DFT results

Crystal; Symmetry; System; Theory; Remark; Defect formation energy [eV]
CsLaS2; R-3m; neutral Cs vacancy, under +2% of biaxial strain in the (0001) plane (on the ordered crystal's own axes), 28-atom cell, from the pure elements; DFT-r2SCAN; doubtful: it includes the strain energy of another functional's geometry; 3.87